Q: What does PBE give for LaThAs2S2 in #99?
A: The density is 7.00 g/cm³, the energy above competing phases is -29 meV/atom, the cohesive energy is 5.41 eV/atom and the states at Fermi level is 0.26 per eV per atom.

Task: estimate the r²SCAN+D4 result for (NS2Cl2)2(S2O6) in #2.
Answer: magnetic moment 0.00 μB per atom

Q: What does r²SCAN+rVV10 give for K2AgFeI6 in #5?
A: The theoretical band gap is 0.90 eV.

Task: estimate the PBE result for spinel cobalt manganite.
Answer: formation energy -1.41 eV per atom